Cs2ZnCl2F2 (space group Pnma), temperature: 800 / PET-MAD, by heating in classical dynamics / temperature of its mean structure's first change of symmetry in dynamics under a universal potential: 75 K